Simulation summary

[PBE0-D3(BJ)] gas-phase reaction TaEt2 → TaEt + Et: ΔH_diss(298 K) of the bond = 301.7 kJ/mol, ΔrS(298 K, 1 bar) = 191 J/(mol K)
[ωB97M-V//ωB97X-D3(BJ)] gas-phase dissociative attachment (e + AlH2(NiPr2) → NiPr2⁻ + AlH2) (remark: not checked against measurements): thermochemical onset at 0 K = 3.31 eV
[r2SCAN+rVV10//rev-vdW-DF2] the reaction Mo(NH2)Cl2* → Mo(NH2)Cl* + Cl* on Mo/N-terminated β-Mo2N(001) (remark: the same calculation in rev-vdW-DF2 missed its lab check): transition-state energy relative to the adsorbed reactant = 0.04 eV
[transition-state theory on rev-vdW-DF2//r2SCAN+rVV10] amorphous SiO2 film surface with an areal OH density of 4.1/nm², reaction [C2H3O2]* + MoCl5 → Cl* + [C2H3O2]MoCl4 at a full inhibitor layer of acetic acid (bound by AcOH + OH* → C2H3O2* + H2O; 3.4 per nm²), less one molecule per cell,, 1.45 nm² supercell, gas pressure 10 Pa (remark: not checked against measurements; an unconfirmed saddle; one patch of a glass that a learned potential made; the slab has a lower form; with estimated vibrations): log10 of the net rate per site in s⁻¹ at 250 °C, ignoring competing reactions = -7.4, log10 of the net rate per site in s⁻¹ at 400 °C, ignoring competing reactions = -5.9, log10 of the net rate per site in s⁻¹ at 550 °C, ignoring competing reactions = -5.0
[r²SCAN] Al3Zr4 (P6/mmm, #191), Zr antisite on the Al site: relaxation volume V_rel calculated with a supercell of 112 lattice sites = 10.1 Å³
[vdW-DF2] CF on clean RuAl(110), molecularly adsorbed at 1.00 per nm² (remark: the same calculation in r2SCAN+rVV10 missed its lab check; at best metastable, as a reacted form is lower in r2SCAN+rVV10): adsorbate binding energy E_b (more negative = stronger binding) = -4.28 eV
[harmonic transition-state theory on r2SCAN+rVV10//rev-vdW-DF2] reaction TiBr4* + Si* → TiBr3* + SiBr* on Si-terminated C54-TiSi2(111) (remark: the same calculation in rev-vdW-DF2 missed its lab check on barriers; the surface itself rearranges; the barrier may be too low, as DFT didn't follow the whole path): log₁₀(k_1/s⁻¹), forward step, per site with θ = 1 for each adsorbed reactant, T = 200 °C = 8.0, log₁₀(k_1/s⁻¹), forward step, per site with θ = 1 for each adsorbed reactant, T = 300 °C = 8.7, log₁₀(k_1/s⁻¹), forward step, per site with θ = 1 for each adsorbed reactant, T = 400 °C = 9.3
[ωB97M-V/C-PCM//B3LYP-D4] aqueous-phase reaction of HF2⁻ and NH4⁺ with the silicon cluster model SiH2(SiH3)-SiH3 that breaks the Si–Si bond, 1 M pre-complexed etchant, +3 explicit H2O, associative route (remark: this method missed its lab check; the change with temperature is unreliable): log10 of the Eyring rate constant per bond (s⁻¹) at 80 °C and 1 M preassociated etchant = -3.9
[r²SCAN] CdTe (F-43m), Sc on Cd's site at the intrinsic stacking fault on (111), charge +1 (remark: not checked against measurements): dopant segregation energy at the site closest to the fault plane, taken from the side of the polar fault with the lower dopant energy, negative values meaning segregation is favored = -0.021 eV
[r2SCAN+rVV10] hydrogenated amorphous silicon carbonitride (SiCN:H) with 39% H (modelled as Si36N22C28H54), reaction Si-C + CH3OH → Si-OCH3 + H-C of one molecule with one Si-C bond, at one 1.96 Å bond picked for a low transition state, with the attacked Si bonded to 1 N and 3 C, and the leaving C to 1 H and 3 Si at angles of 102°, 111° and 121° to the bond, at the transition state (remark: the glass is a bond-switching model): imaginary frequency ω_i of the unstable mode in an otherwise rigid glass = 121 cm-1, interatomic distance from the attacked Si center to the leaving-group C = 2.58 Å, Si···O separation of the attacked centre and the guest molecule's O = 1.86 Å, distance of the transferred hydrogen atom from the molecule's oxygen atom = 1.00 Å, interatomic distance between the departing C and the migrating H = 1.82 Å
[HISS] V_O in low-density a-InGaZnO4 (5.53 g/cm³), simulation cell of 168 atoms, sample ID 4 (remark: a learned potential made the glass; not checked against measurements; corrected for the glass's own relaxation): (+2/0) charge transition level below the conduction band minimum, between the most stable site of each charge state = 0.46 eV
[r2SCAN+rVV10//rev-vdW-DF2] cyclo[CH2CH2CH2CHCHCH]* → chd* + H* on Ru(0001), chd: 1,3-cyclohexadiene (remark: not checked against measurements): surface reaction energy ΔE, each adsorbate in its own cell = -0.34 eV